{"formula": "Li2PdIn", "sg": "F-43m", "xc": "DFT-r2SCAN", "ratio of the second-greatest to the greatest of the three principal plasma energies": 1, "share of sunlight that a flat surface absorbs [%]": 18, "transmittance of daylight through a film 10 nm thick [%]": 60, "plasmonic quality −ε1/ε2 at 350 nm": 0.36, "reflectance at 350 nm [%]": 37, "contrast of the reflectance between polarisations at 350 nm [points]": 0}
{"formula": "ZrFe3Si2", "sg": "P6/mmm", "xc": "DFT-r2SCAN", "calculated band gap [eV]": 0.00}
{"formula": "Dy2Mn12P7", "sg": "P-6", "case": "(11-20) slab", "xc": "DFT-r2SCAN", "surface energy [J/m2]": 1.62}
{"formula": "Ta5W4", "sg": "I4/mmm", "case": "spin-orbit: if heavy", "xc": "Eliashberg theory (on r2SCAN's linear response, with PBEsol's spin-orbit correction)", "coherence length without defects in r2SCAN, with any correction for spin-orbit coupling [nm]": 570, "product of λ and the phonons' mean square energy in r2SCAN, with any correction for spin-orbit coupling [meV²]": 140}
{"formula": "KMn3O6", "sg": "C2/c", "xc": "Boltzmann equation in r2SCAN+U", "share of the lattice thermal conductivity that is tunnelling between modes at 300 K by the Boltzmann equation in r2SCAN+U [%]": 10.14, "mean width of the phonons, as a share of their frequency, at 300 K by the Boltzmann equation in r2SCAN+U [%]": 1.36}
{"formula": "SrCu3Se3", "sg": "R-3", "xc": "r2SCAN+rVV10", "volume [Å³/atom]": 21.3}
{"formula": "SrPdIn2", "sg": "Cmcm", "case": "(130) surface", "xc": "DFT-r2SCAN", "work function [eV]": 3.53}
{"formula": "Al2SiTe", "sg": "C2/m", "xc": "r2SCAN+rVV10 with independent particles and HSE06's gap", "spread of the onset of absorption between polarisations [eV]": 0.56, "electronic permittivity by independent particles": 10.26, "limiting solar efficiency of a film 500 nm thick [%]": 6.4, "absorption coefficient at 589 nm [per μm]": 2.55}
{"formula": "TaNb2VTe8", "sg": "P-3m1", "xc": "DFT-r2SCAN", "volume [Å³/atom]": 28.4}
{"formula": "TaSbO4", "sg": "Pnna", "expt.": "TaSbO4 (phase not stated): band gap = 3.7 eV (powder)", "xc": "r2SCANh", "calculated band gap [eV]": 4.12}
{"formula": "Sc3GaO6", "sg": "R-3", "xc": "DFT-HSE06", "magnetic moment [μB/atom]": 0.00}
{"formula": "Li3Cu3Ga2", "sg": "R3m", "xc": "DFT-r2SCAN", "resistivity at 300 K [μΩ cm]": 8.1}